First-principles data

NaLi2Sc3N3Cl3 (space group Cm), -1.2% biaxial strain in the (010) plane by PBEsol (remark: doubtful) => CBM effective mass 0.87 m_0